DFT results

crystal; space group; functional; enthalpy of formation [eV atom⁻¹]
Y2Cu2Ge; Cmmm, No. 65; r2SCAN meta-GGA; -0.49